{"formula": "H-covered 4H-SiC(11-20)", "case": "reaction SiCl2(g) + H* → SiHCl2* (insertion in a surface bond) at a surface Si atom, 1.07 nm² cell", "xc": "ωB97M-V//r2SCAN+rVV10", "remark": "not checked against measurements", "E_a from the adsorbed state [eV]": 0.97, "relative energy of the transition state (zero = separated reactants) [eV]": 0.46, "barrier for the reverse reaction [eV]": 1.91, "overall activation energy, largest rise from any state to a later one [eV]": 0.97}
{"formula": "CoSi2", "sg": "#225", "case": "fluorite-type structure, in biaxial tension in (100), equal strains in the plane, free along its normal", "xc": "r2SCAN", "E_strain at 12% biaxial strain [meV atom⁻¹]": 251.3}
{"formula": "amorphous SiO2 with 4.1 OH/nm²", "case": "tricarbonyl(cycloheptatriene)molybdenum adsorbed on a full inhibitor layer of trimethoxy(propyl)silane (bound by Si(nPr)(OMe)3 + H* → SiC5H13O2* + CH4O; 2.8 per nm²), less one molecule per cell,, 1.45 nm² cell", "xc": "r2SCAN+rVV10", "remark": "one patch of a glass that a learned potential made; the slab has a lower form", "d_min(H_molecule–H_inhibitor) [Å]": 2.15, "z-position of the precursor Mo relative to the top heavy atom of the undisturbed layer [Å]": 0.2, "net Bader charge of the adsorbed molecule [e]": -0.02}
{"formula": "SiH4 adsorbed on bare Ir(111)", "case": "coverage 0.98 per nm², reacted: split into SiH (on Ir) and 3 × H (on Ir), 3 Si-H bonds opened", "xc": "r2SCAN+rVV10", "non-local dispersion part of the adsorption energy [eV]": -0.33}
{"formula": "gaseous HfF4(NMe3)", "case": "name: tetrafluoro(trimethylamine)hafnium", "xc": "ωB97M-V//ωB97X-D3(BJ)", "remark": "not checked against measurements; the ion is at best metastable; a dipole-bound anion wouldn't show in this basis", "adiabatic electron affinity (AEA) [eV]": -0.44}
{"formula": "RuCl2(OH) → RuCl(OH) + Cl (gas phase)", "xc": "CCSD(T)//ωB97X-D3(BJ)", "remark": "not checked against measurements; a ground state's spin is unsure", "ΔE_diss(0 K) [eV]": 2.58}
{"formula": "amorphous Si3N4 with surface densities of 4.3 NH2 and 4.3 NH per nm²", "case": "reaction [C5H7O2]* + HfI4 → I* + [C5H7O2]HfI3 at a full inhibitor layer of acetylacetone (enol) (bound by Hacac + NH2* → C5H7O2* + NH3; 3.4 per nm²), less one molecule per cell,, 1.16 nm² cell", "xc": "r2SCAN+rVV10", "remark": "not checked against measurements; its edge-sharing tetrahedra may be unusually reactive; one patch of a glass that a learned potential made; the slab has a lower form", "ΔE_TS (vs. separated reactants) [eV]": 0.46, "activation barrier relative to the adsorbed state [eV]": 2.12, "energy change of reaction from isolated reactants to adsorbed products [eV]": -1.35, "E(separated products) − E(separated reactants) [eV]": -0.52}
{"formula": "gaseous Ir(PF3)", "case": "name: (trifluorophosphine)iridium", "xc": "PBE0-D3(BJ)//ωB97X-D3(BJ)", "remark": "not checked against measurements", "IE_v [eV]": 8.49, "adiabatic IE [eV]": 8.23}